Simulation summary

CoCl2(10-14), ligand transfer Cl* + H(Me2amd) → Me2amd* + HCl (Me2amd = N,N'-dimethylacetamidinate), which hands Me2amd to a top Co atom (originally bonded to 5 Cl), 1.49 nm² cell
functional: r2SCAN+rVV10
remark: the product has a lower form
ZPE(separated products) − ZPE(separated reactants): -0.12 eV

amorphous LaAlO3, reaction La-O + HCl → La-Cl + H-O of one molecule with one La-O bond, at one 2.67 Å bond picked as typical, with the attacked La bonded to 7 O, and the leaving O to 1 Al and 3 La at angles of 100°, 102° and 103° to the bond
functional: r2SCAN+rVV10
remark: a learned potential made the glass; other bonds change too; the molecule falls apart with no barrier; includes a lasting rearrangement of the glass
zero-point contribution to the energy of reaction (referenced to the isolated molecule and pristine glass): 0.17 eV

uncovered Pt(111) surface, reaction Pt(MeCp)Me3 → Pt(MeCp)Me2* + Me* (dissociative adsorption), 1.07 nm² simulation cell
functional: r2SCAN+rVV10
remark: its electronic state is in doubt
zero-point correction to ΔE$_{rxn}$, from the separated reactants to the product: -0.03 eV

(2×1)-reconstructed Si(100) surface with each dimer atom capped by a single Cl, etch step (*Ge)(*Si)SiCl2 + Cl(g) → (*Ge)SiCl3 + *Si• (Cl• breaking the Si-Si back bond; once the site has reacted with 1 Cl2; Ge in place of one of the site's Si neighbours), lateral cell size: 1.18 nm²
functional: r2SCAN+rVV10
remark: includes the strain of a crowded layer; other bonds change too; without the halogen atom's spin-orbit coupling
zero-point vibrational energy (ZPVE) contribution to the reaction energy from isolated reactants to product: 0.05 eV

amorphous Si3N4 with 4.3 F and 4.3 NH per nm², etch step F2(g) → F (on a further H) + F (on a further Si), with the surface's N-Si and Si-N and N-H and Si-N parted, which frees HF, with the surface's N-Si, N-Si and N-N formed (the first reaction of F2 near the Si-N back bond (to *NH) of (*N)2(*NH)SiF), at a site with one Si that starts bonded to F at 1.59, N at 1.69, N at 1.80 and N at 1.84 Å, 1.16 nm² cell
functional: r2SCAN+rVV10
remark: its edge-sharing tetrahedra may be unusually reactive; one patch of a glass that a learned potential made; one site of one small amorphous model; other bonds change too; the surface is metastable, as it has a lower form
zero-point vibrational energy (ZPVE) contribution to the reaction energy from isolated reactants to product: 0.02 eV

CaMgSi$_2$O$_6$ glass, reaction Ca-O + H2 → Ca-H + H-O of one molecule with one Ca-O bond, one 2.33-Å bond chosen as typical, the Ca under attack bonded to 8 O, the departing O to 1 Si, 1 Mg and 2 Ca at 84°, 91° and 140° to that bond
functional: r2SCAN+rVV10
remark: a learned potential made the glass; other bonds change too
zero-point contribution to the energy of reaction (referenced to the isolated molecule and pristine glass): 0.22 eV

amorphous Ta3N5, reaction Ta-N + HCl → Ta-Cl + H-N of one molecule with one Ta-N bond, at one 2.06 Å bond picked as typical, with the attacked Ta bonded to 5 N, and the leaving N to 4 Ta at angles of 100°, 112° and 134° to the bond
functional: r2SCAN+rVV10
remark: a learned potential made the glass; other bonds change too; the molecule splits at another bond first; the attacked bond doesn't fully break
zero-point contribution to the energy of reaction (referenced to the isolated molecule and pristine glass): 0.18 eV

surface-fluorinated monoclinic ZrO$_2$($\bar{1}$11) (F coverage: 18.0 atoms/nm²), ligand transfer F* + BCl3 → Cl* + BFCl2, which hands Cl to a top Zr atom (originally bonded to 5 F and 3 O; already with 1 Cl in place of as many F), in-plane supercell area: 1.33 nm2
functional: r2SCAN+rVV10
remark: a surface atom is also pulled from its site; the product has a lower form; the starting surface has a lower form; the surface is metastable, as it has a lower form
ZPE(separated products) − ZPE(separated reactants): 0.01 eV

Ge(110), with one F on each top Ge atom, etch step F(g) → F (on the site's own Ge), with the surface's Ge-Ge (the named bond) parted (the first reaction of F• near the Ge-Ge chain bond of (*Ge)(*GeF)GeF2; once the site has reacted with 1 F2), 1.36 nm² cell
functional: r2SCAN+rVV10
change in zero-point energy from the separated reactants to the product: 0.06 eV

AlN(0001) with H background coverage around the reaction site, reaction OH* + H* → O* + H2(g) (elimination from an adsorbed fragment; the group's H leaves with the other site's H, and its O atom bonds to that site) at two neighbouring top atoms (Al-OH and Al-H), 0.75 ML H coverage, 1.00 nm² surface cell
functional: r2SCAN+rVV10
remark: the initial surface has a lower form; the surface rearranged as it relaxed
zero-point vibrational energy (ZPVE) correction to the reaction energy for forming the separated products: -0.18 eV

Ti(0001) with a terrace I density of 0.8 per nm², etch step *Ti + *I → TiI(g) (the Ti is an adatom, and takes I from the terrace), in-plane supercell area: 1.19 nm2
functional: r2SCAN+rVV10
remark: r2SCAN+rVV10's magnetism here may be an artefact; the open-shell product is less sure
zero-point energy correction to the reaction energy, products separated: -0.02 eV